Calculated properties

formula & space group & case & theory & substitution energy [eV] \\
\hline
Ti2Pd2Ni2InAl & P-4m2 & Fe substituting for Pd, 1 in 8 & r²SCAN & 1.11 \\